Simulation summary

Crystal  System  Theory  Remark  Result
the gas-phase dissociative electron attachment e⁻ + InMe2(iPr) → InMe(iPr) + CH3⁻  -  r2SCAN-D4//ωB97X-D3(BJ)  not checked against measurements  0 K thermochemical limit for the reaction 2.48 eV
aqueous conversion of [Fe(C6H4NO2)(H2O)4]²⁺ (octahedral, sextet, ligand bound by 1 carboxyl O and 1 ring N) to [Fe(C6H5NO2)(OH)(H2O)3]²⁺ (octahedral, sextet, ligand bound by 2 carboxyl O, protonated at ring N)  balanced by liquid water; ligand, in any protonation state: picolinate  LC-ωPBE-D3(BJ)/SMD//B3LYP-D4 with no outer waters  not checked against measurements  standard-state Gibbs free energy change (25 °C) 20.5 kJ mol⁻¹